Sr2MgIn3Ag2 (I4mm, no. 107) / MACE-MPA-0 (machine-learned potential) / highest Gamma-point phonon wavenumber of the calculated cell: 181.2 cm-1 / energy relative to the composition-weighted average of SrMg2Ag and SrIn2Ag in their P4/mmm forms: -10.20 meV atom⁻¹
Hf2TiSiO8 (I-4m2, no. 119) / DFT (PBE) / highest Gamma-point phonon wavenumber of the calculated cell: 932.9 cm-1